According to r2SCAN, interstitial S (S_{i}) in Si2N2O in Cmc2_1, orthorhombic (lowest-energy state along the hop path) (remark: a rival form or path lies close; not checked against measurements) has a defect relaxation volume for q = 0 of 7.0 Å3.
At the HSE06 (partly with r2SCAN force constants) + T-matrix and Boltzmann transport level, a Be substitutional (Be_{C}) in C in Fd-3m, cubic (RTA at 300 K, q = +1, S = 3/2, n_def = 1×10²⁰ cm⁻³, without phonon–carrier scattering) (remark: the same calculation in r2SCAN missed its lab check on dopants that give free carriers; leaves out scattering by the defect's spin or reorientation; from a small supercell, whose images affect the defect strongly) shows a vibrational frequency below which modes carry 50% of the phonon heat flux of 6.7 THz and a phonon mean free path (MFP) at which cumulative κ reaches 50% of the total of 1300 nm.
At the PBEsol ΔSCF on r2SCAN+rVV10 geometries level, a surface Zr atom (bonded to 6 O, and to N of the adsorbate; 0.8 Å below the adsorbate-free surface's top heavy atom; one of 2 alike) beside intact adsorbed Zr(NEtMe)4 on bare monoclinic-phase ZrO2 (-111) substrate (θ = 0.75 nm⁻²) (remark: its lab check passed, but had no case like this; its calibration, in a metal, may not carry over; less sure for a transition metal in a compound) shows a Zr 3d5/2 core ionization energy (relative to the vacuum level of the surface with no adsorbate, calibrated using one experimental peak) of 186.13 eV.
According to rev-vdW-DF2, Al(acetylacetonato)(CH3)2 on a (111)-oriented Pt substrate (acac: acetylacetonate) (remark: this method missed its lab check; a bond is so stretched that an adsorbate may be little more than its pieces; some starts fell apart, so it may be short-lived) has an adsorption energy E_ads (negative = bound) of -1.74 eV and a reaction energy to form it from solid aluminum and gaseous CH4, H2O and H2 of 2.93 eV.
According to r2SCAN, an O atom (bonded to 2 In and 1 Ga; 2.96 Å from the defect) at interstitial H (charge -1; as H on metal; nearest metals Zn at 1.8 Å, In at 1.8 Å, Zn at 3.2 Å, Ga at 3.4 Å and Ga at 3.7 Å) in amorphous indium gallium zinc oxide with an atomic ratio of In:Ga:Zn = 4:1:1 (remark: not checked against measurements; a learned potential made the glass; usually not the lowest form at this charge; includes a lasting rearrangement of the glass; without the cell's charged background, about 0.2 eV higher per unit of positive charge; with the core hole its sign may differ) has an O 1s XPS binding energy shift (initial-state approximation) referenced to the mean of all O sites in the defect-free film of -0.05 eV and an O 1s BE shift (initial state only, same atom, defective minus pristine) of 0.13 eV.
According to LAK on r2SCAN geometries, AlAs (F-43m) with Si on 3.12% of the As sites (6.8×10²⁰ cm⁻³) (periodic array of neutral dopants, at the undoped r2SCAN lattice, no spin-orbit coupling) (remark: not checked against measurements; the mass is rough, as the band is strongly mixed) has a Fermi-surface band velocity as a fraction of the undoped band's, corrected for folding by the dopant superlattice of 0.99.
At the rev-vdW-DF2 level, the sublimation Ga2(C5H9O2)2(C4H9)4(s) → Ga2(C5H9O2)2(C4H9)4(g) (C5H9O2 has SMILES [O-]CC1CCCO1, C4H9 has SMILES [CH2-]C(C)C) (hypothetical molecular crystal built by substitution in the Al analogue's structure, P-1, 1 f.u. in the primitive cell) (remark: this method missed its lab check on differences between like compounds) shows a ZPE correction to the sublimation energy of -3.4 kJ mol⁻¹.
According to TASK on r2SCAN+rVV10 geometries, a zero-bias MIM junction of FE Hf0.5Zr0.5O2(001) (Pca2_1) with Mo(110) on both sides (8 cation planes, ordered alloy film, bcc Mo strained in-plane to the film, monodomain with abrupt interfaces, P from cubic fluorite, top electrode's first atomic layer swapped entirely for Ti, up-polarized (toward the top interface)) (remark: the same calculation in HSE06 missed its lab check; a band edge is near the Fermi level in r2SCAN+rVV10, so carriers may spill into the film; electrons in the film probably pin an interface's barrier) has an electron barrier Φ_e at the interface with negative bound polarization charge of 1.74 eV, an n-type SBH (polarization into the interface) of 0.40 eV, a Schottky barrier for holes Φ_Bp (P away from the contact) of 3.57 eV and a hole Schottky barrier height with polarization pointing toward the interface of 4.91 eV.
According to LAK with a full core hole on r2SCAN geometries, an O atom (neighbours Ga at 1.82 Å (which has 4 O), In at 2.05 Å (5 O), In at 2.15 Å (6 O); 1.91 Å from the defect) at an O vacancy (charge +2; the missing O was bonded to 2 In, 1 Ga and 1 Zn; nearest metals In at 2.3 Å, In at 2.6 Å, Zn at 2.7 Å, Ga at 2.7 Å and In at 3.4 Å) in amorphous indium gallium zinc oxide with an atomic ratio of In:Ga:Zn = 2:3:1 (remark: such values missed their lab check; a learned potential made the glass) has a ΔE_onset (O K-edge XAS, relative to the same atom without the defect) of 0.50 eV and an E_centroid(with defect) − E_centroid(without defect) for the same atom's O K-edge absorption of 0.12 eV.
At the r2SCAN on r2SCAN+rVV10 geometries level, a surface O atom (bonded to 3 Hf, and to W of the adsorbate; 0.8 Å below the adsorbate-free surface's top heavy atom) beside the adsorbed product of the step WF6 → WF5* + F* on bare monoclinic-phase HfO2 (-111) substrate (θ = 0.76 nm⁻²) (remark: the product may have lower forms) shows a Q_Bader of O (ground state) of -1.25 e and a Bader charge of O with the core hole (hole charge included) of -0.79 e.
At the r2SCAN+rVV10//rev-vdW-DF2 level, the elementary step MoO2I2* → MoO2I* + I* on H-covered Mo(321) with 10.8 preadsorbed H atoms per nm² (slab cell with a surface area of 1.11 nm²) (remark: the same calculation in rev-vdW-DF2 missed its lab check on clean surfaces' barriers; the layer rearranges into a higher form than its reference, and a lower one may exist; it may split as it lands) shows an intrinsic activation energy of the surface step, from the adsorbed reactant of 0.12 eV.
According to r2SCAN, I bound to the Si vacancy in iridium silicide (IrSi) in Pnma, orthorhombic (I with 6 Ir and 4 Si neighbors) has a smallest ħω of the three localized I modes in a rigid host lattice of 21 meV, a second-lowest of the three local vibrational mode energies of I (host atoms fixed) of 22 meV and a highest I vibrational frequency ħω in the rigid-lattice approximation of 24 meV.
At the rev-vdW-DF2 level, AlI3 on Al/Ni-terminated NiAl(110) with 3.2 preadsorbed PF3 per nm² (slab cell with a surface area of 0.94 nm²) (remark: it may split as it lands) shows a q_Bader(ads) of 0.19 e, a change in work function due to adsorption of -0.01 eV and a wavenumber of the stiffest harmonic adsorbate mode of 378 cm-1.
At the optB88-vdW//rev-vdW-DF2 level, the reaction CH3CCHNCH3* → CH3NCHCCH2* + H* on Al/Cu-terminated θ-CuAl2(101) (remark: not checked against measurements; the surface itself rearranges) shows a ΔE_rxn (species adsorbed separately) of 0.12 eV.
At the LAK on r2SCAN geometries level, an O atom (bonded to 1 Ga and 3 Zn; 2.90 Å from the defect) at an O vacancy holding one H (charge -1; as H on metal; the missing O was bonded to 1 In, 1 Ga and 1 Zn; nearest metals Zn at 1.5 Å, Ga at 1.8 Å, In at 2.0 Å, Ga at 2.7 Å and Zn at 3.5 Å) in amorphous In-Ga-Zn oxide (In:Ga:Zn = 2:1:1) (remark: such values missed their lab check; a learned potential made the glass; the structure isn't a minimum in HSE06; it may ionize in a larger cell; metals trap two of the electrons, and in HSE06 such forms are almost never as stable as charge +1) shows a ¹⁷O quadrupolar coupling constant C_Q of 2.92 MHz.
According to harmonic transition-state theory on RPBE//rev-vdW-DF2, the elementary step SiHCl3* → SiHCl2* + Cl* on NiSi(111) (Ni/Si termination, CH2CHCH2 precoverage 1.7 nm⁻²) (slab cell with a surface area of 1.16 nm²) (remark: any barrier to entering the layer is left out; the saddle is mainly another motion than the bond's breaking) has a log10(reaction probability per collision from the gas) at 300 °C, site blocking by the layer ignored of -12.3.
At the ωB97M-V//ωB97X-D3(BJ) level, the gas-phase dissociation TiCl3(dmp) → TiCl3 + dmp (dmp: 3-dimethylaminopropyl) (remark: not checked against measurements) shows a bond cleavage energy at 0 K of 2.65 eV.
According to r2SCAN, zirconium nitride (ZrN) in Fm-3m, cubic ((111) equi-biaxial tensile straining with free Poisson relaxation perpendicular to the plane) (remark: past the first instability in r2SCAN) has a change in volume when biaxially strained by 12% of 15.2 %, a change in volume when biaxially strained by 14% of 17.6 %, a change in volume when biaxially strained by 16% of 19.2 %, a change in volume when biaxially strained by 17.2% of 19.6 %, a change in volume when biaxially strained by 18% of 19.7 % and a change in volume when biaxially strained by 19% of 18.4 %.
At the HSE06 level, the Sn–Cu complex (Sn_{Si}–Cu_{i}) in alpha-quartz SiO2 (charge 0, spin 1/2, about C1 symmetry, nucleus: O with 2 Si at 1.61 to 1.62 Å, 3.2 Å from the atom with the most spin) (remark: this charge is never the stable one) shows a principal component of A(¹⁷O) with the smallest absolute value of -30.0 MHz, an intermediate-magnitude principal value of the ¹⁷O hyperfine tensor of -30.0 MHz, a ¹⁷O principal hyperfine coupling constant (largest in magnitude) of -40.8 MHz and a core-polarization contribution to the ¹⁷O isotropic hyperfine coupling constant of 2.19 MHz.
According to PBE0-D3(BJ)//ωB97X-D3(BJ), the gas-phase dissociation Ti(NEt2)4 → Ti(NEt2)3 + NEt2 (remark: not checked against measurements) has a bond cleavage energy at 0 K of 3.17 eV.
According to rev-vdW-DF2, the reaction TiCp2(NH)* → TiCp(NH)* + (Cp)* on N/Ti-terminated TiN(100) has a d_TS(Ti-C), breaking bond of 3.15 Å, a modulus of the imaginary harmonic frequency of the transition structure on a rigid slab of 110 cm-1, a Bader charge on the adsorbate in the transition state (net) of -0.59 e and a zero-point energy correction to the forward activation energy of -0.02 eV.
At the binary-encounter-Bethe (BEB) theory on G0W0 levels//ωB97X-D3(BJ) level, gaseous AsCl2(NHtBu) (name: (tert-butylamino)dichloroarsine) (remark: not checked against measurements) shows an E(σ_max) for electron-impact ionization of 70 eV.
At the DD-PBE0 + transition-state theory with r2SCAN prefactors level, interstitial H in amorphous Ga-Zn oxide (Ga:Zn = 2:1) (168-atom sample no. 7) (remark: a learned potential made the glass; the activation energy is too high, to judge by measurements) shows a lg(D / cm² s⁻¹) at 100 °C for q = +1 of -15.6, a lg(D / cm² s⁻¹) at 200 °C for q = +1 of -12.9, a lg(D / cm² s⁻¹) at 300 °C for q = +1 of -11.2 and a lg(D / cm² s⁻¹) at 400 °C for q = +1 of -9.9.
According to r2SCAN, C on Si's site next to P on Si's site in 3C-SiC in F-43m (3C polytype, charge +1, Cs symmetry, atom: the defect's P, with 4 C as neighbours) has an Einstein frequency along the stiffest axis (all other atoms fixed) of 521 cm-1, a ν̃_E (intermediate-stiffness axis, all other atoms fixed) of 512 cm-1 and a ν̃_E (softest axis, all other atoms fixed) of 481 cm-1.